Calculated properties

Compound & Symmetry & System & Functional & Remark & Result & experimental value \\
\hline
beta-MnO2 & P42/mnm & (001) surface, 7.1 Å film & PW91 & not the ground state & work function 5.63 eV & MnO2 (β, P42/mnm): work function 5.38 eV (pyrolytic, n-type, high vacuum after heat treatment) \\
TaMo$_2$SnSe$_6$S$_2$ & No. 187 & - & PBE & doubtful: it includes the strain energy of another functional's geometry & E$_f$ -0.50 eV atom⁻¹ & - \\
ScBiO$_2$Se & No. 63 & - & GW (G0W0@PBE) & - & calculated VBM–CBM gap 2.00 eV & - \\
hexagonal H$_2$CdO$_2$ & - & free-standing 2D crystal, 1-layer-thick film & r2SCAN+D3(BJ) & - & average electron effective mass 0.45 m_e & - \\
LaAlO$_3$ & No. 63 & neutral V$_{Al}$ defect (site 1 of 2), supercell size: 30 atoms & PBEsol & - & net magnetic moment of the simulation cell (spin only) 3 Bohr magnetons; highest spin moment of any atom 0.620 Bohr magnetons & - \\
W2GeSi3 & Imma & - & MACE-MPA-0 (machine-learned potential) & without LO-TO splitting & top zone-centre optical mode 396 cm^-1 & - \\
Ir & - & neutral V$_{Ir}$ defect, 27-atom simulation cell, with respect to the elemental phases & r2SCAN & doubtful & formation energy 2.18 eV & Ir (Fm-3m): vacancy formation energy 1.97 eV \\
Sn$_2$S$_3$Se & No. 44 & As$_{Se}$ defect, on 1 of 4 sublattice sites & revPBE & doubtful & net magnetic moment of the simulation cell (spin only) 0.333 Bohr magnetons; highest spin moment of any atom 0.133 Bohr magnetons & - \\
In$_3$PAsSb & No. 44 & (100) facet, 4.4 Å thick film & PBEsol & - & surface energy γ 0.44 J m-2 & - \\
YScB$_2$O$_6$ & No. 148 & - & HSE06 & - & calculated widest gap in the density of states around E$_F$ 6.561 eV; calculated HOMO-LUMO gap 6.561 eV & - \\
SrZn$_2$Sb$_2$ & No. 164 & neutral V$_{Sb}$ defect, 30-atom simulation cell, with respect to the elemental phases & PBE+D3 & doubtful: it includes the strain energy of another functional's geometry & formation energy 2.06 eV & - \\
CuMnSb & No. 119 & Pb$_{Sb}$ defect, on 1 of 8 sublattice sites & LDA & - & DOS near E$_F$ (about ±0.4 eV) 0.523 states/eV per atom; net magnetic moment of the simulation cell (spin only) 0.079 Bohr magnetons; highest spin moment of any atom 3.664 Bohr magnetons & - \\